According to PBEsol, HfTiCN in P4/mmm has a θD^el of 676.2 K. At the LDA level, LuBSe3 in R-3c shows a θD^el of 241.0 K.